PZT 50/50 in No. 160, Cl interstitial by HSE06 hybrid DFT (remark: this charge state isn't settled) → nearest-neighbour Cl–Ti distance, charge state -1 2.45 Å
rhombohedral barium titanate, Cl at the O position by r2SCAN meta-GGA (remark: this charge state isn't settled) → nearest-neighbour Cl–Ti distance, charge state 0 2.33 Å, off-centre displacement of the Cl atom at charge 0 0.03 Å
rutile (titanium dioxide), Cl at the O position by HSE06 hybrid DFT → nearest-neighbour Cl–Ti distance, charge state +1 2.31 Å, off-centre displacement of the Cl atom at charge +1 0.20 Å, nearest-neighbour Cl–Ti distance, charge state 0 2.30 Å, off-centre displacement of the Cl atom at charge 0 0.15 Å